{"compound": "CH2C(O)CHC(CH)O* → CH2C(O)CHC(C)O* + H* on Mo(111)", "method": "r²SCAN+rVV10//rev-vdW-DF2", "remark": "not checked against measurements", "reaction energy E_rxn, non-interacting separate adsorbates [eV]": -0.91}
{"compound": "CI* → C* + I* on Ru(0001)", "method": "optB88-vdW//rev-vdW-DF2", "remark": "not checked against measurements", "reaction energy E_rxn, non-interacting separate adsorbates [eV]": -1.81}